{"formula": "Bi1 Nb1 Zr1", "sg": "I4/mmm, tetragonal", "xc": "PET-OMat-S (machine-learned potential)", "bulk modulus [GPa]": 98}
{"formula": "As1 Ca1 P3 Pd2", "sg": "Imm2, orthorhombic", "case": "+2.4% biaxial strain parallel to (001)", "xc": "HSE", "energy relative to the unstrained cell [meV/atom]": 12.26, "mean in-plane stress, positive in tension [GPa]": 4.019}
{"formula": "Al1 Ga2 N1 Sb2", "sg": "I-4m2, tetragonal", "xc": "DFT-LDA", "energy of formation [eV per atom]": 0.36}
{"formula": "Al1 Cu1", "sg": "Pnma, orthorhombic", "xc": "HSE", "remark": "without LO-TO splitting", "top optical phonon [cm⁻¹]": 361}
{"formula": "Mn1 Ti4", "sg": "I4/m, tetragonal", "xc": "r²SCAN", "lowest optical phonon at the zone centre (negative if imaginary) [cm⁻¹]": 70.13}
{"formula": "As1 C2 Ti3", "sg": "P6₃/mmc, hexagonal", "xc": "r2SCAN+D3(BJ)", "energy of formation [eV per atom]": -1.09}
{"formula": "Se1 Te2 Zn3", "sg": "Immm, orthorhombic", "xc": "vdW-DF2", "density of states within about 0.2 eV of the Fermi level [states/eV per atom]": 0.502}
{"formula": "ordered SeIBr₀.₇₅Cl₀.₂₅", "sg": "P1, triclinic", "xc": "rVV10", "calculated band gap [eV]": 0.47}